PET-OMAD-S (machine-learned potential) predicts that AuScSe2 [P3m1] (+2.4% biaxial strain in the (11-20) plane, other dimensions held) has a strain energy per atom of 4.936 meV per atom and a mean in-plane stress σ∥ (positive = tensile) of 1.286 GPa. HSE06@PBE predicts that orthorhombic tridymite (silica) [C222₁] (+1% (001) biaxial strain) has a calculated energy gap of 7.38 eV. When unstrained SiO2 (amorphous, fused silica) is measured, the band gap is 9.0 eV (298 K). SevenNet-l3i5 (machine-learned potential) gives CaSrTi2O6 [P4mm] a cell volume per atom of 12.2 Å3/atom. DFT (PBEsol) predicts that Nb₂O₂F₃ [C2/c] (+1% (001) biaxial strain) has a strain energy per atom of 1.304 meV per atom and a mean in-plane stress σ∥ (positive = tensile) of 1.783 GPa. DFT (PBEsol) gives Zr2SnO3 [P-6m2] (on the lattice of Zr2PbO3) an avg. NN distance rNN of 2.324 Å and a ⟨d⟩ from the Sn site to its 12 NNs of 3.070 Å. DFT (PBE) predicts that TiNbO4 [Cmmm] has an electronic DOS in a window of about ±0.2 eV centered on the Fermi energy of 0.562 states/eV per atom. r2SCAN meta-GGA predicts that Ge₃Si₅C₄ [Pm] (-1.2% (100) biaxial strain) has a cell volume per atom of 13.4 Å3/atom. r2SCAN meta-GGA predicts that TaNbS5 [Pm] has a volumetric mass density of 4.184 g/cm3, an avg. NN distance rNN of 2.381 Å, a unit-cell parameter a of 4.893 Å, a lattice parameter b of 4.747 Å, a c-axis length of 7.811 Å and a lattice angle β of the conventional cell of 108.2 degrees.